| formula | symmetry | case | theory | remark | result |
|---|---|---|---|---|---|
| w-AlN | - | calcium atom occupying an aluminum lattice site next to a germanium atom occupying an aluminum lattice site (Ca_Al–Ge_Al), most stable geometry for each charge state | DD-r2SCAN | not checked against measurements | minimum principal component of the elastic dipole tensor for q = 0 (positive = expansive) 14.4 eV; intermediate eigenvalue of the elastic dipole tensor in charge state 0 (positive for lattice expansion) 18.2 eV; maximum eigenvalue of the elastic dipole tensor Pij for q = 0 (positive = expansive) 19.9 eV |
| Pt2Si | I4/mmm | free-standing 1.43 nm thick (112) film, 7 atomic layers, 300 K, current along [1-10] | PBEsol on rescaled r2SCAN geometries | not checked against measurements | ballistic electrical conductance per unit width with a rigid -0.2 eV shift of the Fermi level 7.52 G₀/nm; ballistic electrical conductance per unit width with a rigid -0.1 eV shift of the Fermi level 7.58 G₀/nm; ballistic electrical conductance per unit width with a rigid +0.1 eV shift of the Fermi level 7.21 G₀/nm; ballistic electrical conductance per unit width with a rigid +0.2 eV shift of the Fermi level 6.94 G₀/nm |
| CH₃F adsorbed on the Hf/N-terminated HfN(100) surface | - | - | r2SCAN+rVV10//rev-vdW-DF2 | the same calculation in rev-vdW-DF2 missed its lab check on binding energies | harmonic Gibbs free energy of adsorption at 10 Pa and 200 °C 0.47 eV; harmonic Gibbs free energy of adsorption at 10 Pa and 300 °C 0.68 eV; harmonic Gibbs free energy of adsorption at 10 Pa and 400 °C 0.88 eV |
| fragmentation of an isolated Fe(CO)₃(PF₃) molecule into Fe(CO)₂(PF₃)⁻ and CO upon electron attachment | - | - | B2GP-PLYP-D3(BJ)//ωB97X-D3(BJ) | not checked against measurements; the double hybrid and the other functionals disagree; a ground state's spin is unsure; spin-contaminated; an electronic state is unsure | thermochemical threshold Eth(0 K) 1.63 eV |
| TaN | Fm-3m | self-supporting film (orientation (100), thickness 1.1 nm), 5-layer slab at 300 K, current in the [011] direction | PBEsol + non-self-consistent spin-orbit coupling on rescaled r2SCAN geometries | not checked against measurements | ballistic electrical conductance per unit width with a rigid -0.2 eV shift of the Fermi level 15.7 G₀/nm; ballistic electrical conductance per unit width with a rigid -0.1 eV shift of the Fermi level 16.1 G₀/nm; ballistic electrical conductance per unit width with a rigid +0.1 eV shift of the Fermi level 16.1 G₀/nm; ballistic electrical conductance per unit width with a rigid +0.2 eV shift of the Fermi level 15.7 G₀/nm |
| elementary step H₂* → 2 H* on the Si termination of tetragonal WSi₂(112) at a precoverage of 9.6 H nm⁻² | - | periodic surface cell of 1.24 square nanometres | optB88-vdW//rev-vdW-DF2 | the same calculation in rev-vdW-DF2 missed its lab check on clean surfaces' barriers | forward activation barrier from the adsorbed reactant 1.43 eV; apparent activation barrier, referenced to the gas-phase reactant 1.33 eV; ΔETS relative to the clean surface (gas-phase reference for both) 0.69 eV |
| pristine Ta(110) | - | surface Ta atom (bonded to H and 10 Ta; level with the adsorbate-free surface's top heavy atom) beside reacted SiH2I2 (split into SiH (on Ta), H (on Ta) and 2 × I (on Ta)), surface coverage 0.81 nm⁻² | PBEsol ΔSCF on r2SCAN+rVV10 geometries | its lab check passed, but had no case like this; other products may be lower | Ta 4f7/2 core-level binding energy relative to EF (calibrated against one experimental peak) 21.86 eV; Ta 4f7/2 BE shift from the substrate signal 0.29 eV |
| bare NiAl(110) surface | - | ordered monolayer of the carboxylic acid C12H25NO2 (R-COOH → RCOO* + ½ H2, R = 11-aminoundecyl) | r2SCAN+rVV10 on rev-vdW-DF2 geometries | this kind of calculation missed its lab check | surface coverage giving the lowest energy per molecule, out of 3.46 and 4.33 4.33 molecules/nm² |
| amorphous In-Zn oxide (In:Zn = 2:1) | - | O atom (bonded to 2 In and 2 Zn at 2.03 to 2.22 Å), defect-free, quenched sample 8 | r²SCAN | such values missed their lab check; a learned potential made the glass | ¹⁷O C_Q -1.97 MHz; EFG asymmetry parameter η 0.83 |
| F on O's site in amorphous Ga-Zn oxide (Ga:Zn = 1:5) | - | Fermi level at the conduction band minimum, against ½F2 and ½O2 | HISS | a learned potential made the glass; not checked against measurements | formation energy standard deviation among defect sites, charge +1 0.38 eV |
| OH-terminated α-cristobalite SiO₂(101) bearing 4.9 single Si–OH groups per square nanometer | - | O atom (in C10H24N3O3W; bonded to 2 O) of the adsorbed product of the step O-W(NtBu)2(NMe2)* + O3 → O-W(NtBu)2(NMeCH2-OOOH)* (earlier: W(NtBu)2(NMe2)2 binds at O-H and loses NMe2 as HNMe2), surface coverage 0.61 nm⁻² | r2SCAN ΔSCF on r2SCAN+rVV10 geometries | its lab check passed, but had no case like this; the product may have lower forms; less sure, as electrons probably drifted into a level that the hole pulls down | binding energy Eb of the oxygen 1s level with respect to the vacuum level of the surface without adsorbates (calibrated to one measured line) 540.80 eV; O 1s BE shift from the substrate signal 2.82 eV; final-state contribution to the O 1s core-level shift relative to the substrate peak -0.56 eV |
| c-Si | - | substitutional bismuth dopant next to a lattice vacancy (Bi_Si–Vac_Si), charge -1, spin 1, about C3v symmetry, nucleus: Si with 3 Si at 2.34 to 2.36 Å, with the most spin, mean of 3 alike | DD-PBE0 on HSE06 geometries | - | integrated spin magnetization in the atom's Voronoi volume 0.324 electrons |
| Si₃H₈(a) → SiH₃SiHSiH₃(a) + H(a) on Si-terminated t-MoSi₂(112) predosed to a coverage of 8.1 Cl atoms/nm² | - | periodic surface cell of 1.24 square nanometres | harmonic transition-state theory on optB88-vdW//rev-vdW-DF2 | the same calculation in rev-vdW-DF2 missed its lab check on clean surfaces' barriers; the layer has a lower arrangement that the search missed; the surface itself rearranges; the layer rearranges into a higher form than its reference, and a lower one may exist; may include a further rebuilding of the surface | log10 of the unblocked reaction probability per gas-surface encounter at 300 °C (no blocking by the layer) -16.9 |
| Hf/C co-substituted B1-Al₀.₇₅Sc₀.₂₅N (Hf on 2.08% of cation sites, C on 2.08% of anion sites) | - | zero stress, one Al₃₅Sc₁₂HfCN₄₇ special quasirandom structure (SQS) | r2SCAN+rVV10 | - | cell volume normalised by the number of cation sites 18.37 Å^3 |
| ferroelectric LiTaO₃ | R3c | gold atom occupying a tantalum lattice site (Au_Ta) | G₀W₀@r2SCAN + r2SCAN relaxation energies | spin-orbit coupling matters here, and is left out; less sure for a partly filled d or f shell; a charge may not be stable; the host's gap is unsure; not converged with the cell's size; not checked against measurements | transition level ε(0/1+) measured from the VBM 0.74 eV; transition level ε(2−/1−) measured from the VBM 2.74 eV; transition level ε(3−/2−) measured from the VBM 3.58 eV; transition level ε(4−/3−) measured from the VBM 3.55 eV |
| the reaction Rh(cod)(Cp)* → Rh(cod)* + (Cp)* on Rh(211) precovered with 7.3 CO per nm² | - | 1.78 nm² cell, cod: 1,5-cyclooctadiene | rev-vdW-DF2 | - | dTS(Rh-C), breaking bond 2.31 Å; ν‡ (magnitude of the imaginary frequency, fixed slab) 61 cm^-1; net Bader charge of the adsorbate at the transition state 0.53 e; ZPE correction to the forward barrier 0.02 eV |